Simulation summary

kotulskite (PdTe) (space group P6$_{3}$/mmc, #194), [0001] axis strained uniaxially by -1.5% by r2SCAN => lowest optical phonon at the zone centre (negative if imaginary) 68.30 cm⁻¹
BaTeS2 (space group P4mm) by TPSS => density of states within about 0.4 eV of the Fermi level 0.161 states/eV per atom
BaCaLaNbO$_{6}$ (space group I$\bar{4}$, #82) by WC (remark: doubtful) => mean electron effective mass 1.75 m_e
PdF$_{3}$ (space group R$\bar{3}$c, #167) by PBEsol => density of states within about 0.2 eV of the Fermi level 0.709 states/eV per atom